Calculated properties

Crystal & Space group & System & Method & r2SCAN molecular adsorption energy of NH₃ [eV] \\
\hline
orthorhombic LaZn₃Ge & Cmcm & (010) facet & r²SCAN & -0.76 \\